{"formula": "gas-phase adduct of Ta(CH₃)₃Cl₂ with HBr preceding protonolysis to Ta(CH₃)₃BrCl and HCl", "case": "in the singlet electronic state", "xc": "ωB97X-D3(BJ)", "Ta-Cl distance (bond that the reaction breaks) [Å]": 2.35, "Ta-Cl Mayer bond order (bond that the reaction breaks)": 1.04, "H-Br distance (bond that the reaction breaks) [Å]": 1.43, "H-Br Mayer bond order (bond that the reaction breaks)": 0.95, "Ta-Br distance (bond that the reaction forms) [Å]": 4.14, "Ta-Br Mayer bond order (bond that the reaction forms)": 0.06}
{"formula": "the gas-phase protolysis TaCl5 + CH3SH → Ta(CH3S)Cl4 + HCl", "xc": "ωB97X-D3(BJ)", "Ta-Cl distance (reacting bond in the first reactant) [Å]": 2.27, "Ta-Cl Mayer bond order (reacting bond in the first reactant)": 1.22, "Hirshfeld charge on the Ta in the first reactant [e]": 0.61, "H-S distance (reacting bond in the second reactant) [Å]": 1.34, "H-S Mayer bond order (reacting bond in the second reactant)": 0.98}
{"formula": "product complex for the gas-phase ligand-exchange reaction TaH(CH₃)₃Cl + AlH₃ → TaH₂(CH₃)₃ + AlH₂Cl", "case": "in the singlet electronic state", "xc": "ωB97X-D3(BJ)", "Ta-Cl distance (bond that the reaction breaks) [Å]": 4.19, "Ta-Cl Mayer bond order (bond that the reaction breaks)": 0.03, "Al-H distance (bond that the reaction breaks) [Å]": 2.00, "Al-H Mayer bond order (bond that the reaction breaks)": 0.22, "Ta-H distance (bond that the reaction forms) [Å]": 1.79, "Ta-H Mayer bond order (bond that the reaction forms)": 0.74}
{"formula": "the gas-phase ligand exchange TaH2Cl3 + AlH3 → TaH3Cl2 + AlH2Cl", "xc": "ωB97X-D3(BJ)", "Ta-Cl distance (reacting bond in the first reactant) [Å]": 2.28, "Ta-Cl Mayer bond order (reacting bond in the first reactant)": 1.21, "Hirshfeld charge on the Ta in the first reactant [e]": 0.57, "Al-H distance (reacting bond in the second reactant) [Å]": 1.59, "Al-H Mayer bond order (reacting bond in the second reactant)": 0.95, "Hirshfeld charge on the Al in the second reactant [e]": 0.49}